Formula	Symmetry	System	Theory	Remark	Result	expt.
AgAuN4Te2	P-1	+0.75% uniaxial strain along [010]	rVV10	-	lowest optical phonon at the zone centre (negative if imaginary) 40.15 cm⁻¹	-
strontium calcium selenide SrCaSe6	P-4	-	DFT-r2SCAN	-	density 4.945 g/cm³; mean distance to the nearest neighbour 2.592 Å; lattice constant a 7.128 Å; lattice constant c 3.975 Å; mean distance from the Se site to its first shell of neighbours 2.389 Å	-
Mg-Ti-Sn compound Mg2TiSn	P4/mmm	-	DFT-r2SCAN	-	resistivity times mean free path, ρλ (in the basal plane) 16.11 10⁻¹⁶ Ω m²; resistivity times mean free path, ρλ (along c) 18.77 10⁻¹⁶ Ω m²	-
SrCaSbI	R3m	-	DFT-r2SCAN	-	formation energy -1.58 eV/atom	-
cesium tin gallium fluoride CsSnGaF6	P1	-	CAM-B3LYP	doubtful: this method may have relaxed the cell to another structure than the given one	calculated smallest direct gap 9.120 eV	-
scandium aluminum nitride ScAlN2	P-4m2	-	DD-RSH-CAM	-	calculated smallest direct gap 4.814 eV	-
SrCuF4	I4/mcm	-	DFT-r2SCAN	-	density 4.447 g/cm³; mean distance to the nearest neighbour 1.990 Å; lattice constant a 5.660 Å; lattice constant c 10.59 Å; mean distance from Cu to its 4 nearest neighbours 1.890 Å	a = 5.643, c = 10.672 Å (KBrF4 type)
gallium telluride GaTe	R-3m	+1.5% uniaxial strain along [11-20], other dimensions held	rVV10	-	lowest optical phonon at the zone centre (negative if imaginary) 43.88 cm⁻¹	-
KRbGa2Te4	I422	-	DFT-HSE06	-	electron effective mass 0.31 m_e	-
Ga2In2Te5Se	Cm	-	DFT (LDA)	doubtful: it includes the strain energy of another functional's geometry	formation energy -0.26 eV/atom	-
potassium cadmium zinc phosphide K2CdZnP2	P-6m2	-	N12-SX	-	calculated band gap 1.06 eV	-
HfSiO4	I-4m2	-	DFT-r2SCAN	-	lowest optical phonon at the zone centre (negative if imaginary) 126.9 cm⁻¹	-